Computed values

With optB88-vdW//r2SCAN+rVV10, we obtain for the reaction MoOCl4 → MoOCl4* (with its Mo=O added across a bond of the surface's Si, which opens) on SiO₂(101) in the α-cristobalite phase functionalized with Si-H groups at 4.9 nm⁻² (in-plane cell area 1.63 nm²) (remark: r2SCAN+rVV10 missed its lab check on barriers) a ΔE‡ (from the adsorbed state) of 1.50 eV and an E_TS relative to the separated reactants of 0.88 eV.
With r2SCAN+rVV10, we obtain for the reaction SiMe3(NMe2) → SiMe3* + NMe2* (with further changes of bonds; SiMe3(NMe2) = (dimethylamino)trimethylsilane) on OH-covered Cu₂O(100) (5.6 bridging OH per nm²), a model for native Cu oxide (in-plane cell area 1.43 nm²) (remark: this method missed its lab check on barriers) a ΔE‡ (from the adsorbed state) of 1.46 eV and an E_TS relative to the separated reactants of 0.48 eV.
With optB88-vdW//r2SCAN+rVV10, we obtain for the reaction BuSH → SBu* + H* (by S-H scission; BuSH = butanethiol) on bare Co(0001) (0.84 nm² cell) (remark: r2SCAN+rVV10 missed its lab check on barriers) a ΔE‡ (from the adsorbed state) of 0.28 eV and an E_TS relative to the separated reactants of -1.13 eV.
Calculations on the reaction OH* + BuSH → SBu* + H2O (BuSH = butanethiol) on wurtzite-type CoO(0001) surface with a bridging OH coverage of 5.7 nm⁻² (model of the native oxide of Co) (in-plane cell area 1.40 nm²) with rev-vdW-DF2//r2SCAN+rVV10 (remark: r2SCAN+rVV10 missed its lab check on barriers; includes a rearrangement of the surface; this method nearly closes the oxide's gap) yield a ΔE‡ (from the adsorbed state) of 0.14 eV.
With r2SCAN+rVV10, we obtain for the reaction O-H* + MoO2Cl2 → O-MoO2Cl* + HCl (first ligand exchange) on Ge(100)-(2×1), with one OH and one H on each dimer, and every OH on the same side of the row (1.28 nm² cell) (remark: this method missed its lab check on barriers) a transition-state energy relative to the adsorbed state of 0.68 eV, an E_TS relative to separated reactants of -0.50 eV, a reverse reaction barrier relative to the adsorbed product state of 0.15 eV and a maximum uphill energy along the full pathway through desorption, from any state to any later one of 0.77 eV.
With rev-vdW-DF2//r2SCAN+rVV10, we obtain for the reaction [C6H6N]* + Zr(NMe2)4 → NMe2* + [C6H6N]Zr(NMe2)3 (Zr(NMe2)4 = tetrakis(dimethylamido)zirconium) at a full inhibitor layer of aniline (bound by aniline → C6H6N* + ½ H2; 4.5 per nm²) on clean TiN (100) facet (in-plane cell area 1.78 nm²) (remark: not checked against measurements; from a constrained structure, not a true saddle; its electronic state is in doubt) a ΔE‡ (from the adsorbed state) of 4.43 eV.
With ωB97M-V//r2SCAN+rVV10, we obtain for the etch step CH3Cl(g) → CH3 (on 1 O) + Cl (on 1 W) (CH3Cl breaking its C-Cl bond) on clean (001)-oriented slab of monoclinic WO₃ (1.08 nm² slab cell) (remark: not checked against measurements) a ΔE‡ relative to the adsorbed state of 1.95 eV, a transition state energy with respect to the separated reactants of 1.26 eV, an activation energy of the reverse reaction of 1.46 eV and an E_a,overall (largest rise from any state to a later one) of 1.95 eV.
Calculations on the etch step *Cu + *H → CuH(g) (the Cu is an adatom, and takes H from the terrace) on Cu(111) with 1.1 H/nm² on the terrace (0.88 nm² slab cell) with rev-vdW-DF2//r2SCAN+rVV10 (remark: not checked against measurements; a higher saddle may lie on the way) yield an activation energy of 0.24 eV and an effective activation energy E_a,eff (largest uphill climb from any state to a later one, desorption included) of 2.32 eV.
Calculations on the etch step (*N)2SiF2 + HF(g) + iPrOH(g) → (*N)SiF3 + *NH + CH3(CH(CH3)(OH))(g) (HF breaking the Si-N back bond, with iPrOH as the proton's relay; once the site has reacted with 1 HF; the site also has a dative bond to *NH2) on β-Si3N4(0001) with 6.0 NH2 and 6.0 NH per nm² (1.50 nm² cell) with rev-vdW-DF2//r2SCAN+rVV10 (remark: r2SCAN+rVV10 missed its lab check on barriers; a lower adsorbed state, with the proton already passed, may exist; a lower path may exist) yield an intrinsic activation barrier (referenced to the adsorbed reactants) of 1.32 eV.
Calculations on the etch step (*GeH)(*Si)2SiH + HF(g) → (*GeH)(*Si)SiHF + *SiH (HF breaking the Si-Si back bond) on dimerized Si₀.₅Ge₀.₅(100)-(2×1) with all dimer atoms singly capped by hydrogen (Si site with initial bond lengths Si–H 1.49 Å, Si–Si 2.35 and 2.36 Å, Si–Ge 2.46 Å, cleavage of the 2.36 Å bond, 1.22 nm² surface cell) with HSE06-D3(BJ)//r2SCAN+rVV10 (remark: r2SCAN+rVV10 missed its lab check on barriers; one random arrangement of the alloy) yield an intrinsic activation barrier (referenced to the adsorbed reactants) of 1.77 eV, a TS energy relative to isolated reactants of 1.58 eV and a reverse barrier height of 2.00 eV.
Calculations on the reaction N-H* + Mo(MeCp)(CO)2(NO) → N-Mo(CO)2(NO)* + MeCpH (Mo(MeCp)(CO)2(NO) = dicarbonyl(methylcyclopentadienyl)(nitrosyl)molybdenum) on AlN(0001) fully covered by NH₂ and NH₃ in a 3:1 ratio, one per top Al site (in-plane cell area 1.00 nm²) with r2SCAN+rVV10 (remark: this method missed its lab check on barriers; a higher saddle may lie on the way; the polar slab has an unscreened field) yield a ΔE‡ (from the adsorbed state) of 2.96 eV and an E_TS relative to the separated reactants of 2.26 eV.
With HSE06-D3(BJ)//r2SCAN+rVV10, we obtain for the reaction C (adatom) + Si (top layer) → C (top layer) + Si (adatom) (an adatom's exchange into the top layer) on clean Si(001)-(2×1) under −1.5% biaxial strain (in-plane supercell area 2.29 nm²) (remark: not checked against measurements) an activation energy of 1.02 eV and an activation energy of the reverse reaction of 1.62 eV.
Calculations on the etch step *Ga + *NH2 + HF(g) → *Ga-F + NH3(g) (HF turning NH2 into NH3) on (0001)-oriented GaN whose top Ga sites are 75% NH₂-covered and otherwise NH₃-covered (1.05 nm² slab cell) with r2SCAN+rVV10 (remark: not checked against measurements; a barrierless path may exist; a higher saddle may lie on the way; the polar slab has an unscreened field; the saddle covers only a later part of the step) yield a reaction barrier with respect to the path's starting point of 1.08 eV and a transition state energy with respect to the separated reactants of 0.17 eV.
Calculations on the reaction O-Hf(NEtMe)3* + H2O → O-Hf(NEtMe)2(OH)* + HNEtMe (co-reactant's ligand exchange; following O-H* + Hf(NEtMe)4 → O-Hf(NEtMe)3* + HNEtMe; the grafted Hf is bonded to two O of the surface) on hydroxylated monoclinic-phase HfO₂ (1̄11), OH site density 2.3 per nm² terminal plus 2.3 per nm² bridging (in-plane supercell area 1.31 nm²) with ωB97M-V//r2SCAN+rVV10 (remark: r2SCAN+rVV10 missed its lab check on barriers; a higher saddle may lie on the way; the barrier may be largely the molecule's release from another site) yield a transition-state energy relative to the adsorbed state of 1.31 eV, an E_TS relative to separated reactants of -0.02 eV and a reverse reaction barrier relative to the adsorbed product state of 0.76 eV.
Calculations on the reaction F* + HfCl4 → Cl* + HfFCl3 on F-terminated amorphous Al₂O₃ (7.2 F nm⁻²) (in-plane cell area 1.11 nm²) with ωB97M-V//r2SCAN+rVV10 (remark: r2SCAN+rVV10 missed its lab check on barriers; a higher saddle may lie on the way; a lower path may exist; includes a rearrangement of the surface; one patch of a glass that a learned potential made; other bonds change too; the saddle may be that of another motion; the slab has a lower form) yield a ΔE‡ (from the adsorbed state) of 0.95 eV.
With RPBE//r2SCAN+rVV10, we obtain for the reaction PH3(g) → PH2* + H* (dissociative adsorption) at the two atoms of the upper terrace's last dimer (bare Si and bare Si) on Si(001)-(2×1):H surface with SB steps of the rebonded type, bare only at the reaction site (in-plane supercell area 4.73 nm²) (remark: r2SCAN+rVV10 missed its lab check on barriers) a transition-state energy relative to the adsorbed state of 0.52 eV, an E_TS relative to separated reactants of 0.00 eV and an activation energy of the reverse reaction of 1.87 eV.
Calculations on the reaction C4H7O* → C3H7* + CO* at a full inhibitor layer of butanoic acid (bound by nPrCOOH → C4H7O* + O* + ½ H2; 3.9 per nm²) on bare (110) face of molybdenum (in-plane cell area 1.54 nm²) with RPBE//r2SCAN+rVV10 (remark: r2SCAN+rVV10 missed its lab check on layers' densities and losses) yield an activation barrier of 1.57 eV.
With r2SCAN+rVV10, we obtain for the reaction Te (adatom) + P (top layer) → Te (top layer) + P (adatom) (an adatom's exchange into the top layer) on clean (110)-oriented GaP surface (in-plane supercell area 1.25 nm²) (remark: not checked against measurements; a lower path may exist) an activation energy of 1.95 eV and an activation energy of the reverse reaction of 1.14 eV.
Calculations on the reaction Si-F + HBr → Si-Br + HF of one molecule with one Si-F bond in fluorinated silicate glass (SiOF) containing 7 at.% F (Si₃₆F₈O₆₈ cell) (for the bond with the lowest-lying transition state identified) with rev-vdW-DF2 on r2SCAN+rVV10 geometries (remark: barely checked against measurements; the glass is a bond-switching model; probably about 0.2 eV too low, to judge by coupled cluster on molecules) yield an E_TS − E(lowest state of the molecule beside the bond) of 1.71 eV.
With r2SCAN+rVV10, we obtain for the etch step *WF3 + *F → WF4(g) (the W is an adatom, and takes F from the terrace) on W(110) with 0.9 F per nm² on its terrace (1.13 nm² cell) (remark: not checked against measurements) an activation energy of 1.06 eV and an activation energy of the reverse reaction, measured from the adsorbed products of 0.74 eV.
With ωB97M-V//r2SCAN+rVV10, we obtain for the ligand transfer F* + SiCl4 → Cl* + SiFCl3, which hands Cl to a top Al atom (originally bonded to 6 F; already with 1 Cl in place of as many F) on α-AlF₃(011̄2) at its sixfold-coordinated site (1.92 nm² slab cell) (remark: r2SCAN+rVV10 missed its lab check on barriers) a ΔE‡ relative to the adsorbed state of 1.78 eV, a transition state energy with respect to the separated reactants of 1.15 eV and an activation energy of the reverse reaction, measured from the adsorbed products of 0.81 eV.
Calculations on the reaction OH* + BuSH → SBu* + H2O (BuSH = butanethiol) on hydroxylated rutile SnO2(110), with 4.7 terminal OH and 4.7 bridging OH per nm² (in-plane cell area 1.29 nm²) with optB88-vdW//r2SCAN+rVV10 (remark: r2SCAN+rVV10 missed its lab check on barriers; sensitive to the slab's thickness) yield a ΔE‡ (from the adsorbed state) of 1.14 eV and an E_TS relative to the separated reactants of 0.34 eV.
With RPBE//r2SCAN+rVV10, we obtain for the ligand transfer Cl* + Zn(C2H5)2 → C2H5* + ZnCl(C2H5), which hands C2H5 to a top Ni atom (originally bonded to 5 Cl) on NiCl₂ (101̄4) surface (1.44 nm² slab cell) (remark: r2SCAN+rVV10 missed its lab check on barriers; a lower path may exist; a spin crossing wasn't calculated; its electronic state is in doubt; the saddle may be that of another motion) a ΔE‡ relative to the adsorbed state of 0.00 eV, a transition state energy with respect to the separated reactants of 0.30 eV, a reverse barrier from an intermediate of 0.19 eV and an effective activation energy E_a,eff (largest uphill climb from any state to a later one, desorption included) of 0.30 eV.
Calculations on the reaction Ru(C6H6)(chd) → Ru(chd)* + C6H6* (Ru(C6H6)(chd) = (benzene)(1,3-cyclohexadiene)ruthenium) on bare Ru(0001) (1.01 nm² cell) with r2SCAN+rVV10 (remark: this method missed its lab check on barriers; a higher saddle may lie on the way; crowded by its periodic images; the adsorbed molecule has a nearly broken bond; the saddle covers only part of the step) yield a ΔE‡ (from the adsorbed state) of 0.92 eV.